Compound, Space group, System, Functional, Remark, Energy relative to the ordered Imm2 structure [meV atom⁻¹]
LiGe2P3, Cc, -, hybrid DFT (HSE06), doubtful: it includes the strain energy of another functional's geometry, -2.634
ordered Ba2.5Sr1.5CaZn, I4mm, I4mm order with 53% unlike pairs, rev-vdW-DF2, doubtful: it includes the strain energy of another functional's geometry, 10.57